Computed values

Cu3Rh2PtNi2 (Cm) by r²SCAN → average distance from the Cu site to its 12 nearest neighbors 2.594 angstrom
Co5Cu2 (C2/m) by PBEsol → average distance from the Cu site to its 12 nearest neighbors 2.471 angstrom
Co2Cu5Ni5 (C2/m) by r²SCAN → average distance from the Cu site to its 12 nearest neighbors 2.495 angstrom
Cu8AgAu (P2/m) by r²SCAN → average distance from the Cu site to its 12 nearest neighbors 2.615 angstrom
CoCu5 (C2/m) by PBEsol → average distance from the Cu site to its 12 nearest neighbors 2.511 angstrom
Co3Cu8 (C2/m) by PBEsol → average distance from the Cu site to its 12 nearest neighbors 2.506 angstrom
Co2Cu3Ni3 (Pm) by r²SCAN → average distance from the Cu site to its 12 nearest neighbors 2.497 angstrom